Simulation summary

formula	symmetry	case	method	result
lanthanum iridium germanide LaIrGe	#62	-	r²SCAN	quadrupole coupling size (Ir) 522 MHz; highest NQR line (Ir) 261 MHz
Ir2MoAl intermetallic	#123	Mössbauer signal from 193Ir nuclei	r²SCAN	quadrupole splitting (Ir) 1.82 mm/s; field gradient Vzz (Ir) 11.8 ×10²¹ V/m²; field gradient's asymmetry (Ir) 0.00